Simulation summary

r²SCAN molecular dynamics predicts that the recoil ejection of SiCl from the surface of Si(111):H (1 H per top Si) after H → Cl exchange at 7.8 sites/nm² (1.15 nm² cell, 0 K, one simulation of a 8.435 eV kick along the outward normal to the whole SiCl unit, which is anchored by 3 Si-Si bonds and whose Si sits 2.06 Å below the top atom) has a kinetic energy of SiCl along the surface normal at t = 10.16 fs of 7.57 eV, a kinetic energy of SiCl along the surface normal at t = 21.43 fs of 5.56 eV, a kinetic energy of SiCl along the surface normal at t = 36.61 fs of 3.16 eV, a kinetic energy of SiCl along the surface normal at t = 53.55 fs of 1.92 eV, a kinetic energy of SiCl along the surface normal at t = 78.44 fs of 1.17 eV and a kinetic energy of SiCl along the surface normal at t = 106.33 fs of 0.81 eV.